[PBEsol on r2SCAN geometries] Br-terminated Si(100)-(2×1) (one Br per dimer atom), one impact of a neutral 25 eV H atom, incident along the normal, on a line that passes 0.93 Å from Br 2.1 Å above the top and 0.70 Å from Si at the top, slab at 0 K, at the moment of the greatest force on the projectile (remark: not checked against measurements; one trajectory, not a mean): P.E. w.r.t. the resting slab and a non-interacting projectile = 4.09 eV
[PBEsol on r2SCAN geometries] Pt(111) without adsorbates, one impact of a neutral 4 eV Xe atom, configuration of maximum force on the projectile, approach at 45° from perpendicular, extrapolated incoming path passing two first-layer Pt atoms at 1.72 and 1.99 Å, target temperature 0 K (remark: not checked against measurements; one trajectory, not a mean): P.E. w.r.t. the resting slab and a non-interacting projectile = 1.00 eV